Simulation summary

[GGA-PBE] BC5Li (Amm2, no. 38), (010) slab, 11.5 Å film: calculated band gap = 0.27 eV
[DFT-LDA] Al4La3O12Y (Im-3m, no. 229): electron effective mass = 0.53 mₑ
[r²SCAN] GaAl4Sb5 (Imm2), (100) surface, 8.7 Å film: calculated lowest direct band-gap energy E_dir = 1.006 eV [measured: Al0.8Ga0.2Sb (alloy, F-43m): band gap = 1.49 eV (300 K, cast ingot, p-type 8.6e17 to 2.8e18 cm-3, optical)]
[GGA-PBEsol] ordered Sn0.5Si0.5O2 (Cmmm, no. 65), neutral Sn vacancy defect (VSn), under +2% of biaxial strain in the (001) plane ({001} on the underlying tetragonal axes), 24-atom cell (remark: doubtful: the moment doesn't fit the electron count, so bands are partly filled on this k-mesh): cell spin magnetic moment = 3.683 μB, largest single-site spin moment (m_max) = 0.588 μB
[MACE-MPA-0 (machine-learned potential)] GeS3Sn4Te2 (R3m, no. 160) (remark: without LO-TO splitting): highest phonon wavenumber at q = 0 (without LO–TO splitting) = 234 cm⁻¹
[optB86b-vdW] ordered Sn0.25Si0.25Ge0.5 (R3m, no. 160), (11-20) slab, 8.4 Å film, hydrogen-capped: CBM depth below vacuum = 3.81 eV
[GGA-PBEsol] theta-Al2O3 (C2/m), (100) surface, 11.5 Å film: IP = 6.98 eV
[GGA-PBEsol] CuNiSi (F-43m, no. 216), Au on the Cu site (AuCu), 1 in 8: cell length a = 5.409 Å, ⟨dNN⟩ (dopant site, 4-fold coordination) = 2.423 Å, atomic volume change ΔΩ/Ω0 = 2.201 %
[GGA-PBE] zinc tin nitride (R3m, no. 160), (11-20) slab, 5.1 Å film: calculated lowest direct band-gap energy E_dir = 0.311 eV
[r²SCAN] Pb2Se3Sn (I4/mmm, no. 139): cell length a = 4.335 Å, unit-cell edge length c = 18.39 Å, crystal density = 7.402 g/cm^3, average nearest-neighbor distance = 3.034 Å, shortest nearest-neighbor distance = 3.011 Å
[GGA-PBEsol] C12CdLi (P6/mmm, no. 191): density of states N(E) averaged over approximately EF ± 0.4 eV = 0.131 states/eV per atom
[DFT-LDA] trilithium antimonide (Pm-3m, no. 221): cell length a = 4.093 Å, crystal density = 3.454 g/cm^3, average nearest-neighbor distance = 2.894 Å, shortest nearest-neighbor distance = 2.894 Å [measured: Li3Sb (phase not stated): density = 3.2 g/cm³ (290 K)]